Computed values

crystal & symmetry & theory & result \\
\hline
Hf3Rh2Cu & #123 & DFT-r2SCAN & average Hf Bader charge 1.53 e; average Rh Bader charge -1.67 e; average Cu Bader charge -1.23 e \\
CsIn3O5 & Pnma & DFT-r2SCAN & mean Cs Bader volume 32.3 Å3; mean In Bader volume 12.2 Å3; mean O Bader volume 14.5 Å3 \\
CaCuCrSe3 & P21/m & DFT-r2SCAN & ⟨μ_spin(Cr)⟩ including induced moments 3 Bohr magnetons \\
C14H10O10 & #2 & r²SCAN+rVV10 & theoretical band gap 2.1 eV \\
Rb3NaZn2F9 & P-3m1 & DFT-r2SCAN & Fermi-level DOS projected onto Zn 3d orbitals (per eV per Zn atom) 0.48; Fermi-level DOS projected onto F 2p orbitals (per eV per F atom) 0.26 \\
Sc2Hf3NbN6 & C2/m & DFT-r2SCAN & number of 2p electrons per nitrogen atom in filled states 4.2; normalized first moment of the occupied N 2p projected density of states about EF -5.27 eV \\
Mn4Co8Ga3Si & #166 & DFT-r2SCAN & Vzz at the Si nucleus -0.70 ×10²¹ V/m²; Si-site field-gradient asymmetry parameter 0.00 \\
Y8CuAg2 & C2/m & DFT-r2SCAN & total magnetic moment per atom 0.1 μB/atom \\
Na4ScPa3Te8 & #166 & r²SCAN+rVV10 & Sc–Te nearest-neighbor distance 2.99 Å; Pa–Te nearest-neighbor distance 3.12 Å; Na–Te nearest-neighbor distance 3.15 Å \\
SrIn2F8 & #12 & DFT-r2SCAN & first-order pressure coefficient of the electronic gap 57.0 meV/GPa; theoretical band gap volume deformation potential -5.97 eV; theoretical rate of change of the minimum vertical gap with the natural logarithm of volume -5.94 eV; hydrostatic bulk modulus 105 GPa \\
C17H10N4O5 & #15 & r²SCAN+rVV10 & H–O nearest-neighbor distance 1.01 Å; H–N nearest-neighbor distance 1.02 Å; C–H nearest-neighbor distance 1.08 Å; C–O nearest-neighbor distance 1.22 Å; C–N nearest-neighbor distance 1.30 Å; minimum C–C interatomic distance 1.38 Å \\
NbPd6Au5 & Cmmm & DFT-r2SCAN & volume 16 A^3/atom \\
Zr6Rh5Pd & #71 & DFT-r2SCAN & number of 4d electrons per zirconium atom in filled states 2.9; normalized first moment of the occupied Zr 4d projected density of states about EF -2.95 eV; number of 4d electrons per rhodium atom in filled states 8.3; normalized first moment of the occupied Rh 4d projected density of states about EF -3.24 eV; number of 4d electrons per palladium atom in filled states 9.2; normalized first moment of the occupied Pd 4d projected density of states about EF -4.06 eV \\
Cu2PdSnS4 & #121 & DFT-r2SCAN & Cu–S nearest-neighbor distance 2.28 Å; Pd–S nearest-neighbor distance 2.38 Å; Sn–S nearest-neighbor distance 2.46 Å \\
TiTaPdPt & #99 & DFT-r2SCAN & incompressibility 202 GPa \\
C7H8MnO7 & #154 & r²SCAN+rVV10 & incompressibility 32 GPa \\